[HSE] CaBiO2I (Cmcm): calculated E_gap = 3.79 eV
[PBE0] Ge2Sn2SeSTe2 (#6) (remark: doubtful): calculated E_gap = 1.01 eV